Computed values

monoclinic SnGeI₄ [No. 10] by r2SCAN+rVV10 => hole effective mass at 20 degrees from the crystallographic c direction 0.78 m_0, hole eff. mass (b direction) 1.3 m_0, effective hole mass along a direction tilted 20° from the normal to the b–c plane 3.0 m_0
monoclinic C₁₉H₁₆AuClN₂ [No. 9] by r2SCAN+rVV10 => m*h,∥c 3.2 m_0, hole eff. mass (b direction) 18 m_0, mh* normal to the bc plane 43 m_0
YAlCO [R-3m] by DFT (r2SCAN) => effective mass of holes in the a–b plane 0.42 m_0, m*h,∥c 41 m_0
monoclinic MnPdO₄ [No. 14] by r2SCAN+U => hole eff. mass (b direction) 4.7 m_0, hole effective mass mh* at 7° to the [10−1] axis 5.0 m_0, hole effective mass mh* at 8° to the [101] axis 7.3 m_0
tetragonal BaMg₂MnH₈ [No. 131] by DFT (r2SCAN) => effective mass of holes in the a–b plane 6.9 m_0, m*h,∥c 4.2 m_0
monoclinic EuBiO₂I [No. 11] by DFT (r2SCAN) => hole eff. mass (b direction) 23 m_0
monoclinic Rb₄AuI₂Br [No. 10] by r2SCAN+rVV10 => hole eff. mass (b direction) 2.6 m_0, hole effective mass at 2 degrees from the crystallographic c direction 7.8 m_0, effective hole mass along a direction tilted 2° from the normal to the b–c plane 30 m_0
monoclinic Hg₃PuSe₂Cl₆ [No. 12] by r2SCAN+rVV10 => effective hole mass along a direction tilted 15° from the normal to the b–c plane 0.98 m_0, hole eff. mass (b direction) 2.9 m_0, hole effective mass at 15 degrees from the crystallographic c direction 3.3 m_0